## reaction chain-C6* → CCCCC* + C* on Si-terminated MnP-type RhSi(011) (axes b < a < c), chain-C6: a chain of bare carbon atoms
optB88-vdW//rev-vdW-DF2 results
remark: the same calculation in rev-vdW-DF2 missed its lab check
activation energy from the adsorbed reactant: 2.11 eV

## SiCl₂F₂(a) → SiCl₂F(a) + F(a) on NiSi(111)-Ni/Si
RPBE//rev-vdW-DF2 results
remark: the saddle is mainly another motion than the bond's breaking; the reactant is unbound in this method, so this means little
activation energy from the adsorbed reactant: 0.89 eV

## reaction RuCp2* → Ru(cyclo[CCHCHCHCH])(Cp)* + H* on Ru(0001) precovered with 10.1 O per nm², supercell area of 1.59 nm²
r²SCAN+rVV10//rev-vdW-DF2 results
remark: the same calculation in rev-vdW-DF2 missed its lab check on clean surfaces' barriers; includes a transfer of charge that depends on the cell, and is probably overstated; the barrier may be too low, as DFT didn't follow the whole path; the top lies below the separated reactants or products
activation energy from the adsorbed reactant: -0.04 eV

## reaction Al(CH3CH(CH3)O)(N(CH3)2)* → Al(N(CH3)2)* + CH3CH(CH3)O* on Al-terminated γ-TiAl(110)
RPBE//rev-vdW-DF2 results
activation energy from the adsorbed reactant: 0.86 eV

## the reaction SiI4* → SiI3* + I* on Si-terminated TaSi2(10-12)
optB88-vdW//rev-vdW-DF2 results
remark: the same calculation in rev-vdW-DF2 missed its lab check; it probably has a faster way to split
activation energy from the adsorbed reactant: 0.03 eV
apparent activation energy relative to the gas-phase reactant: -0.84 eV

## decomposition of surface-bound CH₃CCH to surface-bound CH₃CC and hydrogen adatom on Mo(110)
rev-vdW-DF2 results
remark: this method missed its lab check
activation energy from the adsorbed reactant: 1.07 eV
apparent activation energy relative to the gas-phase reactant: -2.96 eV

## loss of one H atom from adsorbed CH₂NH to the surface, forming CHNH* and H*, on Al-terminated RuAl(100)
rev-vdW-DF2 results
remark: this method missed its lab check
activation energy from the adsorbed reactant: 0.62 eV
apparent activation energy relative to the gas-phase reactant: -1.13 eV

## reaction Rh(cod)(Cp)* → Rh(Cp)* + cod* on Rh(111) precovered with 5.7 NH per nm², 1.57 nm² cell, cod: 1,5-cyclooctadiene
optB88-vdW//rev-vdW-DF2 results
remark: the same calculation in rev-vdW-DF2 missed its lab check on clean surfaces' barriers; DFT didn't follow the whole path
activation energy from the adsorbed reactant: 2.20 eV
apparent activation energy relative to the gas-phase reactant: 0.95 eV